DFT results

At the HSE06 hybrid DFT level, P(N) in α-Si3N4 (6c site, 3-fold coordinated by silicon, average site–Si distance 1.73 Å) shows a P–N nearest-neighbour bond length for charge +2 of 1.93 Å, a P displacement from the ideal lattice site, charge state +2 of 0.99 Å, a P–Si nearest-neighbour bond length for charge +1 of 2.11 Å, a P displacement from the ideal lattice site, charge state +1 of 0.53 Å, a P–Si nearest-neighbour bond length for charge 0 of 2.08 Å and a P displacement from the ideal lattice site, charge state 0 of 0.67 Å.

According to HSE06 hybrid DFT, P(Ta) in anosovite-type Ta3N5 (8f position, CN = 6 (N), average neighbour distance 2.09 Å) (remark: this charge state isn't settled) has a P–N nearest-neighbour bond length for charge +4 of 1.61 Å, a P displacement from the ideal lattice site, charge state +4 of 0.73 Å, a P–N nearest-neighbour bond length for charge +3 of 1.61 Å, a P displacement from the ideal lattice site, charge state +3 of 0.62 Å, a P–N nearest-neighbour bond length for charge 0 of 1.65 Å and a P displacement from the ideal lattice site, charge state 0 of 0.29 Å.